Simulation summary

Within the study of doping limits (r2SCAN, against HSE06's band edges), orthorhombic Ba2CdSe3 in Pnma is found to have an E_CBM − E_pin for n-type doping of 0.21 eV and a p-type doping limit above the VBM of -0.15 eV.
monoclinic K2NaBP2 in C2/m was studied in the study of doping limits (r2SCAN, against HSE06's band edges), where its E_CBM − E_pin for n-type doping equals 0.513 eV and its p-type doping limit above the VBM equals 0.10 eV.